S-doped Cu Σ19(331) grain boundary (large-volume substitutional site) by PET-MAD (a learned potential) => segregation energy per point defect -0.134 eV, grain-boundary energy γGB 0.758 J/m^2, excess volume per unit grain boundary area 1.37 Å